When the reaction N-H* + YCp3 → N-Y(C5H5)2* + CpH (first ligand exchange) on β-phase Si3N4(0001) at coverages of 6.0 NH2 nm⁻² and 6.0 NH nm⁻² (in-plane supercell area of 1.50 nm²) is calculated with r2SCAN+rVV10, the Hirshfeld (stockholder) charge of the reacting H atom in the transition structure is 0.04 e, the Hirshfeld (stockholder) charge of the reacting Y atom in the transition structure is 0.72 e, the highest occupied level of the slab relative to the vacuum level after the reaction and removal of any gaseous product is -4.32 eV, the slab LUMO energy relative to vacuum after the reaction step (any gaseous product removed) is -1.87 eV and the difference in surface-normal dipole per cell, reacted surface without any gaseous product minus the step's starting surface (positive towards the vacuum) is -0.06 e Å.